First-principles data

Formula; Symmetry; Functional; Excess enthalpy over a mechanical mixture of Cm Nb₄AsP₃ and Cm Ta₄AsP₃ [meV/atom]
Ta₂Nb₂AsP₃; Cm, #8; PET-OMat-S (machine-learned potential); 2.293